Computed values

an O vacancy with added F near the interface of amorphous Al2O3 on amorphous InGaZn4O7, 6.4 Å into the amorphous InGaZn4O7 from interface 1 by HSE (remark: one site in one model; a lower structure may be missing; not checked against measurements) → EB, positive when bound, relative to interstitial F 7.0 Å deep in amorphous InGaZn4O7, EF = E_VBM of amorphous InGaZn4O7 1.40 eV